Q: What does HSE06-D3(BJ)//r2SCAN+rVV10 give for the etch step *GaF + *NH + HF(g) + HF(g) → *GaF-F + *NH-H + HF(g) (HF splitting its H-F bond over GaF and NH, with a second HF as the proton's relay) on GaN(10-10), with one F on each top Ga and one H on each top N (0.99 nm² cell) (remark: not checked against measurements; a higher saddle may lie on the way; a lower path may exist; the saddle covers only a later part of the step; the saddle covers only part of the step)?
A: The reverse barrier (from the adsorbed products) is 0.26 eV.

Task: estimate the DD-PBE0 on HSE06 geometries result for the N-N pair (N(O)–N(O)) in A-La2O3 (charge +2, spin 1, on the O site with 6 La at a mean 2.73 Å and the O site with 4 La at a mean 2.39 Å, about Cs symmetry, nucleus: La with 5 O at 2.28 to 2.66 Å and 2 N at 2.47 to 3.04 Å, 3.04 Å from the atom with the most spin, mean of 2 alike) (remark: the isotropic part lacks core polarization).
Answer: isotropic ¹³⁹La hyperfine coupling a 34.2 MHz and axial ¹³⁹La hyperfine coupling b (A∥ = a + 2b) 7.89 MHz

Q: What does r2SCAN give for a Zn atom (bonded to 5 O at 1.97 to 2.10 Å) in amorphous 1:4:1 indium-gallium-zinc oxide (defect-free, quenched sample 7) (remark: such values missed their lab check; a learned potential made the glass)?
A: The quadrupole coupling C_Q of ⁶⁷Zn is 10.5 MHz and the field-gradient asymmetry η is 0.77.

Task: estimate the r2SCAN+rVV10 on rev-vdW-DF2 geometries result for an ordered monolayer of the alkyne C8H6 (R-C≡CH → RCC* + ½ H2, R = phenyl) on bare Rh(111) (4.6 molecules per nm², 2 per cell) (remark: this kind of calculation missed its lab check; such changes were mostly too negative).
Answer: change in work function on coating -1.53 eV

Q: What does TASK give for a near-interface Si vacancy in Si2N2O/Si(001) (3.5 Å into the Si from interface 1, at a site bonded to 4 Si) (remark: one site in one model; one charge is only metastable; a broken-symmetry spin state; the same calculation in HSE06 missed its lab check)?
A: The transition level above valence band of Si (+1/0) is -0.21 eV.

Q: What does r2SCAN+rVV10 give for polar orthorhombic (Pca21) Hf0.5Zr0.5O2 with Sc on 6.25% of the cation sites and H on 3.12% of the anion sites (stress-free, one quasi-random Hf15Zr15Sc2O62H2 cell, single domain, axis 1 the long one and 3 along the polarization as counted from fluorite)?
A: The clamped-ion piezoelectric constant e33 is 0.61 C/m², the internal-strain part of the piezoelectric constant e33 is -1.96 C/m² and the clamped-ion elastic constant C33 is 431 GPa.

Q: What does PW6B95-D3(BJ)//ωB97X-D3(BJ) give for the reactant-side complex (gas-phase oxidative addition, RhCl(CO)2 + HF → RhHClF(CO)2) (singlet) (remark: not checked against measurements)?
A: The enthalpy at 298 K relative to the separated reactants is -71.5 kJ/mol.

Task: estimate the r2SCAN+rVV10 on r2SCAN geometries result for one impact of a neutral 75 eV Ar atom on monoclinic HfO2(-111) after fluorination to a coverage of 18.3 F/nm² (incident along the normal, on a line that passes 1.14 Å from F 1.0 Å above the top and 1.30 Å from Hf 0.5 Å below the top, slab at 0 K, at the moment of the greatest force on the projectile) (remark: not checked against measurements; one trajectory, not a mean).
Answer: potential energy (relative to the slab at rest and the projectile far away) 25.14 eV